Computed values

Q: What does r2SCAN+rVV10 give for I41md TaAs(001) on C2/m MgMoO4(110) (remark: this method failed a lab check: work of separation)?
A: The work of separation is 0.35 J/m².

Task: estimate the r2SCAN+rVV10 result for a cubic tantalum nitride (100)/orthorhombic Ba₃P₄(100) junction (remark: this method failed a lab check: work of separation).
Answer: work of separation 1.01 J/m²

Task: estimate the r2SCAN+rVV10 result for a trigonal silica(011̄1)/monoclinic magnesium metavanadate (001) junction.
Answer: work of separation 1.30 J/m² and interface dipole 0.93 eV

Task: estimate the r2SCAN+rVV10 result for Hf(0001) on HfC(110) (rock salt structure).
Answer: work of separation 4.72 J/m², work of adhesion (at most twice the metal's surface energy) 4.33 J/m² and contact angle 0 degrees

Task: estimate the r2SCAN+rVV10 result for a trigonal Co₂AlSi₂(112̄0)/silica(001) [P4₁2₁2] junction (remark: this method failed a lab check: work of separation).
Answer: work of separation 1.27 J/m²

Task: estimate the r2SCAN+rVV10 result for a cubic SrPd₂(111)/orthorhombic disilicon dinitride oxide (100) junction (remark: this method failed a lab check: work of separation).
Answer: work of separation 2.47 J/m²

Task: estimate the r2SCAN+rVV10 result for the titanium dioxide (100) (rutile structure)/tin(100) interface (remark: this method failed a lab check: a work of adhesion's change between two substrates).
Answer: work of separation 0.56 J/m², work of adhesion (at most twice the metal's surface energy) 0.56 J/m² and contact angle 93 degrees

Task: estimate the r2SCAN+rVV10 result for an orthorhombic copper diselenide (010)/trigonal germanium dioxide (101̄0) junction (remark: this method failed a lab check: work of separation).
Answer: work of separation 0.13 J/m²

Q: What does r2SCAN+rVV10 give for a cubic Sc₃InN(100)/titanium disilicide (010) [Cmcm] junction (remark: the work of separation and contact potential missed their lab checks)?
A: The work of separation is 2.58 J/m² and the contact potential is -1.51 eV.

Task: estimate the r2SCAN+rVV10 result for Pnna GeAsSe(001) on Ia-3 In2O3(100).
Answer: work of separation 0.37 J/m² and interface dipole -1.26 eV

Task: estimate the r2SCAN+rVV10 result for P4/mmm TiAlN2(001) [rock salt (100)] on Ia-3d Y3Al5O12(110) (remark: this method failed a lab check: work of separation).
Answer: work of separation 1.84 J/m²

Task: estimate the r2SCAN+rVV10 result for an orthorhombic iridium monosilicide (101)/cubic lead selenide (100) junction (remark: this method failed a lab check: work of separation).
Answer: work of separation 1.06 J/m²